| formula | symmetry | system | functional | remark | result |
|---|---|---|---|---|---|
| HfTaSi | I4/mmm | (001) surface, 7.2 Å film | vdW-DF-cx | - | density of electronic states g(E) within roughly 0.2 eV on either side of the Fermi level 0.598 states/eV per atom |
| HfZrCu6 | R-3 | (11-20) surface, 3.7 Å film | r²SCAN+D3(BJ)-ATM | - | workfunction 4.69 eV |
| monoclinic Ca2V2O7 | C2/m | (110) surface, 16.7 Å thick film | PBEsol | - | ionization energy 6.83 eV |
| cubic VPt3 | Pm-3m | - | PBEsol+DMFT | - | highest long-lived on-site d-electron moment in the paramagnetic (PM) phase 1.347 Bohr magnetons; max. d-shell μ_inst 2.216 Bohr magnetons |
| In4Sb3Se | I-42m | Bi substituting for Sb (site 2 of 2), 1 in 12 | HSE06 | - | substitution energy E_sub 0.28 eV |
| hexagonal MnMoP2 | P63/mmc | (11-20) surface, 4.8 Å thick film | HSE06 | - | magnetization M 0.81 μ_B/atom |
| monoclinic Rh10GeAs4 | C2/m | substitutional silver impurity at the rhodium site (site 4 of 5), 1/30 substitution | MS-B86bl | doubtful: it includes the strain energy of another functional's geometry | substitution energy E_sub 0.77 eV |
| trigonal HgMg2S2Te | P3m1 | - | HSE06 | - | length of lattice vector a 4.223 Å; length of lattice vector c 10.39 Å; volumetric mass density 4.561 g/cm^3; mean nearest-neighbor separation 2.546 Å; mean S–neighbor distance (4 nearest neighbors) 2.518 Å |